DFT results

- amorphous InGaZnO4, Zn atom (bonded to 3 O; 3.46 Å from the defect) at an O vacancy (charge +2; the missing O was bonded to 2 Ga and 1 Zn; nearest metals Ga at 2.3 Å, Zn at 2.4 Å, Ga at 2.4 Å, Ga at 3.1 Å and In at 3.5 Å): r²SCAN (remark: not checked against measurements; a learned potential made the glass; without the cell's charged background, about 0.2 eV higher per unit of positive charge; with the core hole its sign may differ) Zn 1s XPS binding energy shift (initial-state approximation) referenced to the mean of all Zn sites in the defect-free film 0.96 eV, ΔE$_{B}$(Zn 1s, initial state) with respect to the same site in the defect-free cell 0.16 eV
- amorphous In-Ga-Zn oxide (In:Ga:Zn = 5:1:3), Zn atom (bonded to 4 O; 3.98 Å from the defect) at an O vacancy holding two H (charge +2; as one H on metal and a hydroxyl; the missing O was bonded to 3 In and 1 Zn; nearest metals In at 2.0 Å, In at 2.5 Å, In at 2.6 Å, Zn at 2.6 Å and In at 3.6 Å): r²SCAN (remark: not checked against measurements; a learned potential made the glass; without the cell's charged background, about 0.2 eV higher per unit of positive charge; with the core hole its sign may differ) Zn 1s XPS binding energy shift (initial-state approximation) referenced to the mean of all Zn sites in the defect-free film 0.22 eV, ΔE$_{B}$(Zn 1s, initial state) with respect to the same site in the defect-free cell 0.21 eV
- amorphous 1:1:2 indium-gallium-zinc oxide, Zn atom (bonded to 4 O; 2.52 Å from the defect) at interstitial H (charge +1; as a hydroxyl; nearest metals Zn at 2.2 Å, Zn at 2.5 Å, Zn at 2.5 Å, In at 2.7 Å and Zn at 3.1 Å): r²SCAN (remark: not checked against measurements; a learned potential made the glass; without the cell's charged background, about 0.2 eV higher per unit of positive charge; with the core hole its sign may differ) Zn 1s XPS binding energy shift (initial-state approximation) referenced to the mean of all Zn sites in the defect-free film -0.49 eV, ΔE$_{B}$(Zn 1s, initial state) with respect to the same site in the defect-free cell 0.11 eV
- amorphous indium zinc oxide with an atomic In:Zn ratio of 1:5, Zn atom (bonded to 4 O and 1 H; to 4 O without the defect; 1.78 Å from the defect) at an O vacancy holding two H (charge 0; as two H on metals; the missing O was bonded to 1 In and 3 Zn; nearest metals Zn at 2.0 Å, Zn at 2.1 Å, In at 2.4 Å, Zn at 2.6 Å and Zn at 2.6 Å): r²SCAN (remark: not checked against measurements; a learned potential made the glass; with the core hole its sign may differ) Zn 1s XPS binding energy shift (initial-state approximation) referenced to the mean of all Zn sites in the defect-free film 0.36 eV, ΔE$_{B}$(Zn 1s, initial state) with respect to the same site in the defect-free cell -0.23 eV